Simulation summary

crystal; theory; remark; result
one indium atom on free-standing graphene with a six-atom hole (one ring) whose 6 rim atoms each carry one fluorine atom; RPBE on r2SCAN+rVV10 geometries; "the same calculation in r2SCAN+rVV10 missed its lab check; may not be converged"; "energy of the transition state for crossing the sheet, with the free atom as zero 0.15 eV; transition-state energy for passing through the sheet, relative to an adatom on the pristine sheet 0.51 eV"
one Ir atom on free-standing monolayer 1H-WS2 with one W vacancy; r2SCAN+rVV10; "this method missed its lab check; a lower path may be missing"; "energy of the transition state for crossing the sheet, with the free atom as zero -9.89 eV; energy of the penetration transition state referenced to bulk Ir -2.31 eV; transition-state energy for passing through the sheet, relative to an adatom on the pristine sheet -7.08 eV"
single Au atom on freestanding graphene with a H-terminated four-atom hole (one C and its three neighbours), one H on each of 6 rim atoms; r2SCAN+rVV10; "this method missed its lab check; the highest hop lies on one face, not in the crossing"; "energy of the transition state for crossing the sheet, with the free atom as zero -0.05 eV; energy of the penetration transition state referenced to bulk Au 3.76 eV; transition-state energy for passing through the sheet, relative to an adatom on the pristine sheet 0.45 eV"
one Ti atom on defect-free freestanding single-layer 1H-WSe2; RPBE on r2SCAN+rVV10 geometries; "the same calculation in r2SCAN+rVV10 missed its lab check; the highest hop lies on one face, not in the crossing"; energy of the transition state for crossing the sheet, with the free atom as zero -0.75 eV
single W atom on suspended graphene with one C vacancy and N substituted at all 3 rim sites; HSE06+rVV10 on r2SCAN+rVV10 geometries; the same calculation in r2SCAN+rVV10 missed its lab check; "energy of the transition state for crossing the sheet, with the free atom as zero -2.47 eV; transition-state energy for passing through the sheet, relative to an adatom on the pristine sheet -1.92 eV"
one V atom on free-standing pristine monolayer 1T-HfS2; r2SCAN+rVV10; "this method missed its lab check; the saddle is unconfirmed; an electronic state is unsure; may not be converged"; "energy of the transition state for crossing the sheet, with the free atom as zero -0.39 eV; energy of the penetration transition state referenced to bulk V 4.52 eV"
one Mg atom on a free-standing octahedral (1T) HfS2 monolayer missing one S atom from its upper face; r2SCAN+rVV10; "this method missed its lab check; may not be converged"; "energy of the transition state for crossing the sheet, with the free atom as zero 1.44 eV; energy of the penetration transition state referenced to bulk Mg 3.26 eV; transition-state energy for passing through the sheet, relative to an adatom on the pristine sheet 2.92 eV"
one Na atom on suspended single-layer 1H-WS2 with a vacancy cluster of one W plus its six nearest-neighbour S atoms; rev-vdW-DF2 on r2SCAN+rVV10 geometries; "the same calculation in r2SCAN+rVV10 missed its lab check; may not be converged; the empty opening is metastable"; "energy of the transition state for crossing the sheet, with the free atom as zero -2.62 eV; transition-state energy for passing through the sheet, relative to an adatom on the pristine sheet -1.86 eV"
one Mg atom on a free-standing octahedral (1T) TiS2 monolayer missing one S atom from its upper face; RPBE on r2SCAN+rVV10 geometries; the same calculation in r2SCAN+rVV10 missed its lab check; "energy of the transition state for crossing the sheet, with the free atom as zero 0.19 eV; transition-state energy for passing through the sheet, relative to an adatom on the pristine sheet 2.31 eV"
one Ni atom on free-standing monolayer 1H-MoS2 with two S vacancies, one in each face and as close as they can be, at 2% biaxial tension; HSE06+rVV10 on r2SCAN+rVV10 geometries; "the same calculation in r2SCAN+rVV10 missed its lab check; the top is a crossing of two electronic states"; "energy of the transition state for crossing the sheet, with the free atom as zero -2.12 eV; transition-state energy for passing through the sheet, relative to an adatom on the pristine sheet 0.26 eV"
one Cd atom on free-standing pristine monolayer 1T-HfSe2; rev-vdW-DF2 on r2SCAN+rVV10 geometries; "the same calculation in r2SCAN+rVV10 missed its lab check; may not be converged"; energy of the transition state for crossing the sheet, with the free atom as zero 3.40 eV
one Mo atom on defect-free freestanding single-layer 1H-WS2; HSE06+rVV10 on r2SCAN+rVV10 geometries; the same calculation in r2SCAN+rVV10 missed its lab check; energy of the transition state for crossing the sheet, with the free atom as zero 2.07 eV
isolated S atom on free-standing pristine single-layer 1H-WS2; rev-vdW-DF2 on r2SCAN+rVV10 geometries; "r2SCAN+rVV10 missed the one such barrier measured; bonds of the sheet break open; the guest pulls one of the sheet's atoms from its place; changing places with one of the sheet's atoms may be far easier; changing places with one of the sheet's atoms is probably far easier; partly strain, at r2SCAN+rVV10's lattice constant"; energy at the translocation transition state referenced to the gas-phase atom 3.68 eV
single Sb atom on freestanding 1H-WS2 monolayer with an S divacancy formed by removing the top and bottom S atoms of one column; HSE06+rVV10 on r2SCAN+rVV10 geometries; the same calculation in r2SCAN+rVV10 missed its lab check; "energy of the transition state for crossing the sheet, with the free atom as zero 0.93 eV; transition-state energy for passing through the sheet, relative to an adatom on the pristine sheet 1.21 eV"
Hf adatom on freestanding O-doped divacancy graphene with 4 O atoms substituted at the vacancy edge; r2SCAN+rVV10; this method missed its lab check; "energy of the transition state for crossing the sheet, with the free atom as zero -4.55 eV; energy of the penetration transition state referenced to bulk Hf 2.14 eV; transition-state energy for passing through the sheet, relative to an adatom on the pristine sheet -2.91 eV"
one potassium atom on an unsupported GaSe monolayer with one selenium vacancy on the upper side; RPBE on r2SCAN+rVV10 geometries; "the same calculation in r2SCAN+rVV10 missed its lab check; may not be converged"; "energy of the transition state for crossing the sheet, with the free atom as zero 1.48 eV; transition-state energy for passing through the sheet, relative to an adatom on the pristine sheet 2.28 eV"
one In atom on a free-standing octahedral (1T) PtSe2 monolayer missing one Se atom from its upper face; rev-vdW-DF2 on r2SCAN+rVV10 geometries; "the same calculation in r2SCAN+rVV10 missed its lab check; may not be converged; the highest hop lies on one face, not in the crossing"; "energy of the transition state for crossing the sheet, with the free atom as zero -1.25 eV; transition-state energy for passing through the sheet, relative to an adatom on the pristine sheet 0.41 eV"
one Pd atom on free-standing graphene with a single C vacancy under 4% biaxial tensile strain; RPBE on r2SCAN+rVV10 geometries; "the same calculation in r2SCAN+rVV10 missed its lab check; the saddle is unconfirmed"; "energy of the transition state for crossing the sheet, with the free atom as zero -3.39 eV; transition-state energy for passing through the sheet, relative to an adatom on the pristine sheet -2.51 eV"
one Mo atom on free-standing graphene with a four-atom hole (one C and its three neighbours) whose 6 rim atoms each carry one H; RPBE on r2SCAN+rVV10 geometries; "the same calculation in r2SCAN+rVV10 missed its lab check; may not be converged"; "energy of the transition state for crossing the sheet, with the free atom as zero -0.85 eV; transition-state energy for passing through the sheet, relative to an adatom on the pristine sheet -1.03 eV"
single Mn atom on S-deficient freestanding monolayer 1T-PtS2, with a closest pair of S atoms removed from the top and bottom surfaces; rev-vdW-DF2 on r2SCAN+rVV10 geometries; "the same calculation in r2SCAN+rVV10 missed its lab check; the empty opening is metastable"; "energy of the transition state for crossing the sheet, with the free atom as zero -3.03 eV; transition-state energy for passing through the sheet, relative to an adatom on the pristine sheet -0.32 eV"
one Ru atom on free-standing graphene with a six-atom hole (one ring) whose 6 rim atoms each carry one F; rev-vdW-DF2 on r2SCAN+rVV10 geometries; "the same calculation in r2SCAN+rVV10 missed its lab check; the highest hop lies on one face, not in the crossing"; "energy of the transition state for crossing the sheet, with the free atom as zero -0.71 eV; transition-state energy for passing through the sheet, relative to an adatom on the pristine sheet 1.11 eV"
isolated Y atom on a suspended pristine GaS monolayer; rev-vdW-DF2 on r2SCAN+rVV10 geometries; the same calculation in r2SCAN+rVV10 missed its lab check; energy of the transition state for crossing the sheet, with the free atom as zero -1.27 eV
one tantalum atom on an unsupported 1H-WS2 monolayer with two neighbouring sulfur vacancies on the upper side; RPBE on r2SCAN+rVV10 geometries; "the same calculation in r2SCAN+rVV10 missed its lab check; the highest hop lies on one face, not in the crossing"; "energy of the transition state for crossing the sheet, with the free atom as zero -1.41 eV; transition-state energy for passing through the sheet, relative to an adatom on the pristine sheet 0.13 eV"
single Li atom on freestanding 1H-TaS2 monolayer with an S divacancy formed by removing the top and bottom S atoms of one column; r2SCAN+rVV10 on rev-vdW-DF2 geometries; "this method missed its lab check; noisy, as this method makes the sheet falsely magnetic"; "energy of the transition state for crossing the sheet, with the free atom as zero -0.26 eV; transition-state energy for passing through the sheet, relative to an adatom on the pristine sheet 3.26 eV"
isolated Nb atom on a suspended pristine InSe monolayer; rev-vdW-DF2 on r2SCAN+rVV10 geometries; "the same calculation in r2SCAN+rVV10 missed its lab check; the highest hop lies on one face, not in the crossing"; energy of the transition state for crossing the sheet, with the free atom as zero -3.24 eV
single Ir atom on free-standing monolayer 1H-MoSe2 with a V_MoSe3 vacancy complex (one Mo and three neighbouring Se, cut from the upper face); rev-vdW-DF2 on r2SCAN+rVV10 geometries; "the same calculation in r2SCAN+rVV10 missed its lab check; the top is a crossing of two electronic states"; "energy of the transition state for crossing the sheet, with the free atom as zero -7.75 eV; transition-state energy for passing through the sheet, relative to an adatom on the pristine sheet -4.59 eV"
one Ti atom on free-standing monolayer 1H-NbS2 with two S vacancies, one in each face and as close as they can be; RPBE on rev-vdW-DF2 geometries; the same calculation in r2SCAN+rVV10 missed its lab check; "energy of the transition state for crossing the sheet, with the free atom as zero -3.88 eV; transition-state energy for passing through the sheet, relative to an adatom on the pristine sheet 2.38 eV"
one Ti atom on free-standing single-layer 1H-MoS2 with 2 S vacancies at nearest separation across the two faces, at +6% (tensile) biaxial strain; r2SCAN+rVV10; "this method missed its lab check; the saddle is unconfirmed"; "energy of the transition state for crossing the sheet, with the free atom as zero -4.68 eV; energy of the penetration transition state referenced to bulk Ti 0.19 eV; transition-state energy for passing through the sheet, relative to an adatom on the pristine sheet -1.25 eV"
isolated Ti atom on a suspended pristine GaS monolayer; r2SCAN+rVV10; "this method missed its lab check; the highest hop lies on one face, not in the crossing"; "energy of the transition state for crossing the sheet, with the free atom as zero -1.18 eV; energy of the penetration transition state referenced to bulk Ti 3.70 eV"
one Mg atom on free-standing pristine monolayer 1T-SnS2; r2SCAN+rVV10; "this method missed its lab check; may not be converged"; "energy of the transition state for crossing the sheet, with the free atom as zero 1.09 eV; energy of the penetration transition state referenced to bulk Mg 2.90 eV"
one gold atom on an unsupported GaSe monolayer with one selenium vacancy on the upper side; RPBE on r2SCAN+rVV10 geometries; "the same calculation in r2SCAN+rVV10 missed its lab check; the highest hop lies on one face, not in the crossing"; "energy of the transition state for crossing the sheet, with the free atom as zero 0.19 eV; transition-state energy for passing through the sheet, relative to an adatom on the pristine sheet 0.44 eV"
isolated W atom on a suspended pristine 1T-TiS2 monolayer; r2SCAN+rVV10; this method missed its lab check; "energy of the transition state for crossing the sheet, with the free atom as zero -4.64 eV; energy of the penetration transition state referenced to bulk W 3.72 eV"